Calculated properties

PBEsol run on tetragonal intermetallic VW7 in P4/mmm, neutral W-site vacancy (site 2 of 4), simulation box of 32 atoms finished: density of states N(E) averaged over approximately EF ± 0.4 eV = 0.509 states/eV per atom
HSE06 run on SrAuZn2Sn in I4mm, Ge substituting for Sn, 11.1% Ge finished: density of states N(E) averaged over approximately EF ± 0.4 eV = 0.300 states/eV per atom
r2SCAN+SOC run on rhombohedral intermetallic LaRhPd2Al4 in R-3m, neutral La-site vacancy, simulation box of 32 atoms finished: density of states N(E) averaged over approximately EF ± 0.4 eV = 0.422 states/eV per atom
PBEsol run on rhombohedral Zr2Rh3Si (zirconium rhodium silicide) in R-3m, neutral antisite Rh on the Si sublattice, simulation box of 24 atoms finished: density of states N(E) averaged over approximately EF ± 0.4 eV = 0.704 states/eV per atom
PBEsol run on rhombohedral intermetallic La6RuIr2Rh in R3, La-site Y (site 2 of 2), 1 out of 18 finished: density of states N(E) averaged over approximately EF ± 0.4 eV = 0.566 states/eV per atom
r2SCAN run on tetragonal intermetallic Zr3Fe2Rh in P4/mmm, neutral Zr-site vacancy (next to 8 Fe and 6 Zr), simulation box of 24 atoms finished: density of states N(E) averaged over approximately EF ± 0.4 eV = 0.754 states/eV per atom, near-EF spin polarization = -5.42 %, total spin magnetic moment of the cell = 11.18 Bohr magnetons, largest single-site spin moment (m_max) = 2.364 Bohr magnetons
PBEsol run on Fe3Ir3Co8 in Cmmm finished: density of states N(E) averaged over approximately EF ± 0.4 eV = 1.300 states/eV per atom, near-EF spin polarization = -19.61 %, largest single-site spin moment (m_max) = 2.550 Bohr magnetons, mixing energy relative to Ir3Co4 and Fe3Co4 in the I4/mmm structure = -29.36 meV per atom
HSE06 run on Au9Cu2Ag in Cmmm finished: density of states N(E) averaged over approximately EF ± 0.4 eV = 0.225 states/eV per atom, mixing energy relative to Au3Cu and Au3Ag in the P4/mmm structure = 14.74 meV per atom